First-principles data

r2SCAN gives the Re-Ni-Ru compound ReNiRu2 [#63] an E_f of -0.01 eV atom⁻¹.